{"formula": "YHfZn2", "sg": "P4/mmm", "xc": "SevenNet-0 (machine-learned potential)", "lowest optical phonon at the zone centre (negative if imaginary) [cm⁻¹]": 84.18}
{"formula": "HfNbSe3Te", "sg": "P3m1", "xc": "optB88-vdW", "lowest optical phonon at the zone centre (negative if imaginary) [cm⁻¹]": 20.80}
{"formula": "InYTe2", "sg": "R3m", "xc": "DFT-PBEsol", "lowest optical phonon at the zone centre (negative if imaginary) [cm⁻¹]": 55.20}
{"formula": "HfO2", "sg": "Pmn21", "xc": "DFT-PBEsol", "lowest optical phonon at the zone centre (negative if imaginary) [cm⁻¹]": 116.2, "mean electronic relative permittivity": 5.113, "long-wavelength refractive index (mean over directions)": 2.261, "observed": "HfO2 (phase not stated): electronic permittivity 4 (from refractive index squared), refractive index 1.95 (infrared)"}
{"formula": "MnNi3S4", "sg": "P-43m", "case": "-0.75% biaxial strain in the (110) plane", "xc": "PET-OMat-S (machine-learned potential)", "lowest optical phonon at the zone centre (negative if imaginary) [cm⁻¹]": 109.7}
{"formula": "germanium diselenide", "sg": "P4_12_12", "xc": "DFT-HSE06", "lowest optical phonon at the zone centre (negative if imaginary) [cm⁻¹]": 30.65}
{"formula": "CsRbInGaO4", "sg": "I-4", "xc": "DFT-r2SCAN", "lowest optical phonon at the zone centre (negative if imaginary) [cm⁻¹]": 67.31, "mean electronic relative permittivity": 3.314, "long-wavelength refractive index (mean over directions)": 1.820, "birefringence (extraordinary less ordinary index)": -0.030}
{"formula": "Ba2ZnF6", "sg": "P-3m1", "case": "+1.5% uniaxial strain along [0001], other dimensions held", "xc": "DFT-PBEsol", "lowest optical phonon at the zone centre (negative if imaginary) [cm⁻¹]": -68.49, "mean electronic relative permittivity": 2.756, "long-wavelength refractive index (mean over directions)": 1.660, "birefringence (extraordinary less ordinary index)": -0.003}
{"formula": "Ta2NbAsB2", "sg": "Amm2", "xc": "DFT-HSE06", "remark": "doubtful: this method may have relaxed the cell to another structure than the given one", "lowest optical phonon at the zone centre (negative if imaginary) [cm⁻¹]": 97.33}
{"formula": "LiC2Se2", "sg": "C2/m", "xc": "DFT-PBEsol", "lowest optical phonon at the zone centre (negative if imaginary) [cm⁻¹]": 23.94}
{"formula": "LaAgOSe", "sg": "P4/nmm", "case": "-1% uniaxial strain along [001]", "xc": "DFT-PBEsol", "lowest optical phonon at the zone centre (negative if imaginary) [cm⁻¹]": 48.50}
{"formula": "Hf2ZrSnSe8", "sg": "P3m1", "xc": "r2SCAN+D3(BJ)-ATM", "lowest optical phonon at the zone centre (negative if imaginary) [cm⁻¹]": 14.12, "mean electronic relative permittivity": 9.332, "long-wavelength refractive index (mean over directions)": 3.055}
{"formula": "Hf4CN", "sg": "Cmmm", "xc": "DFT-HSE06", "lowest optical phonon at the zone centre (negative if imaginary) [cm⁻¹]": 53.21}
{"formula": "tungsten carbide", "sg": "Cmcm", "xc": "DFT-HSE06", "lowest optical phonon at the zone centre (negative if imaginary) [cm⁻¹]": 104.0}
{"formula": "HgScAu2Si2", "sg": "P-6m2", "case": "+3% biaxial strain in the (0001) plane", "xc": "DFT-r2SCAN", "lowest optical phonon at the zone centre (negative if imaginary) [cm⁻¹]": 46.97}
{"formula": "Sc4SiSe3", "sg": "I4/mmm", "case": "+2% uniaxial strain along [100]", "xc": "DFT-PBEsol", "lowest optical phonon at the zone centre (negative if imaginary) [cm⁻¹]": 91.82}